{"compound": "Pca2_1 HfO2 (101) slab in vacuum (12 cation layers)", "system": "c as polar axis, F⁻ bound to the positive polar surface and F on O sites of the negative one, areal density 1 per 36 Å² each", "method": "one-shot HSE06 on r2SCAN+rVV10 orbitals and geometries", "remark": "this method missed its lab check; the k-mesh can miss a band edge", "ionisation energy from the bulk band edge (polarisation's positive face) [eV]": 7.83, "IP (bulk VBM, P⁻ surface) [eV]": 8.23}
{"compound": "a free-standing (101) film of 8 cation layers cut from monoclinic (P21/c) ZrO2", "system": "bare", "method": "HSE06 on r2SCAN+rVV10 geometries", "remark": "not checked against measurements; the k-mesh can miss a band edge", "energy from the valence band maximum to the vacuum level (average of both surfaces) [eV]": 6.97, "mean electron affinity of the two faces [eV]": 1.50, "theoretical bandgap (counting any surface states) [eV]": 5.47}
{"compound": "a free-standing (101) film of 12 cation layers cut from polar orthorhombic (Pca21) Hf0.5Zr0.5O2", "system": "polar axis c, Hf and Zr in alternate planes, with 1 × (OH⁻ added on the positive face and H⁺ added on the negative face) per 37 Å² cell", "method": "r2SCAN+rVV10", "remark": "not checked against measurements; sensitive to the arrangement of H; the k-mesh can miss a band edge", "IP of the P+ surface [eV]": 6.27, "E_vac − E_VBM at the negative polar surface [eV]": 5.84, "EA (positive polar face) [eV]": 2.15, "electron affinity E_vac − EC on the side with negative bound polarization charge [eV]": 1.73, "theoretical bandgap (counting any surface states) [eV]": 4.11}